We ran r2SCAN+rVV10 on the reaction Cl* + aniline → NHPh* + HCl on chlorinated monoclinic HfO2(-111), with 2.3 terminal Cl and 6.9 bridging Cl per nm² (1.31 nm² cell) (remark: not checked against measurements; includes the strain of a crowded layer) and found that its reaction energy from the separated reactants to the adsorbed products is 0.62 eV, its overall reaction energy, separated reactants to separated products is 0.86 eV and its desorption energy of the gaseous by-product is 0.24 eV.